We ran r2SCAN on Hf$_4$Zr$_2$TiCrN$_4$ (space group Imm2) and found that its net magnetic moment μ is 0.17 μ_B/atom.

We ran AM05 on Co$_2$Ag$_3$ (space group R$\bar{3}$m) and found that its net magnetic moment μ is 0.70 μ_B/atom.

We ran r2SCAN on NiCo$_4$Pd (space group P2/m) and found that its net magnetic moment μ is 1.40 μ_B/atom.

We ran AM05 on Mg4MnSe2Te3 (space group Imm2) (remark: not the ground state) and found that its net magnetic moment μ is 0.50 μ_B/atom.

We ran LDA on Nb$_3$VAu$_4$ (space group I4/mmm) and found that its net magnetic moment μ is 0.03 μ_B/atom.

We ran LDA (VWN) on BaRuAsO6 (space group P312) (remark: not the ground state) and found that its net magnetic moment μ is 0.26 μ_B/atom.

We ran PBEsol+SOC on Hf$_2$VTiN$_4$ (space group Pmm2) and found that its net magnetic moment μ is 0.09 μ_B/atom.

We ran PBEsol on GdTeSe$_2$O (space group P4/nmm) (+1.2% shear, axes [100] and [001]) and found that its net magnetic moment μ is 1.40 μ_B/atom.